DFT results

| Compound | Symmetry | Functional | Remark | Heat of formation [eV per atom] |
|---|---|---|---|---|
| Pt1 Se8 Sn2 Ti1 | #12 | rSCAN | doubtful: it includes the strain energy of another functional's geometry | -0.60 |
| Hg2 O7 Ta2 | #227 | DFT-PBE | doubtful: it includes the strain energy of another functional's geometry | -2.01 |
| Pt1 Se6 Sn2 | #164 | DFT (LDA) | doubtful: it includes the strain energy of another functional's geometry | -0.36 |
| S4 Sn1 Zr1 | #164 | PET-OMat-S (machine-learned potential) | doubtful: it includes the strain energy of another functional's geometry | -0.96 |
| ordered AlP0.5As0.5 | #160 | PBE+D3(BJ) | - | -0.52 |
| Ta1 Te4 Ti1 | #164 | r²SCAN+rVV10 | - | -0.61 |
| C1 Nb2 O1 | #44 | DFT-PBE | doubtful: it includes the strain energy of another functional's geometry | -1.16 |
| C1 Nb3 P2 | #164 | DFT (LDA) | doubtful: it includes the strain energy of another functional's geometry | -0.65 |
| Ag1 Cu1 Pd1 Sn1 | #6 | SevenNet-0 (machine-learned potential) | - | -0.19 |
| In2PN | R3m | PBE+D3 | doubtful: it includes the strain energy of another functional's geometry | 0.06 |
| La1 S1 Se1 Tl1 | #160 | DFT-r2SCAN | doubtful: it includes the strain energy of another functional's geometry | -1.72 |
| FeNbS4 | P-6m2 | DFT-PBEsol | doubtful: it includes the strain energy of another functional's geometry | -0.71 |
| KBiSn2O6 | C2/m | DFT-PBE | - | -1.41 |
| O6 Te1 W1 | #59 | LAK | doubtful: it includes the strain energy of another functional's geometry | -1.50 |
| Mg5Zn2O7 | C2/m | SevenNet-l3i5 (machine-learned potential) | - | -2.31 |
| CoHf2 | Fm-3m | SCAN | - | -0.11 |
| As1 Rb1 Se1 Zn2 | #119 | PET-OMAD-S+D3(BJ) (machine-learned potential) | - | -0.32 |
| In2 Mg1 P1 Sb1 | #186 | MACE-MPA-0 (machine-learned potential) | - | -0.17 |
| ordered GeHf0.5Ti0.5O3 | #38 | DFT-r2SCAN | - | -2.49 |
| ordered Hg0.5Zn0.5PtF6 | #2 | DFT-PBE | - | -1.56 |
| Ba3 O9 Sn1 Zr2 | #123 | MACE-MPA-0+D3(BJ) (machine-learned potential) | - | -3.13 |
| normal spinel Mg2SnO4 | #227 | SevenNet-l3i5 (machine-learned potential) | - | -2.24 |
| C1 N4 Zr5 | #166 | DFT-PBEsol | doubtful: it includes the strain energy of another functional's geometry | -1.78 |
| Cu1 Ge1 O2 | #129 | rev-vdW-DF2 | - | -0.88 |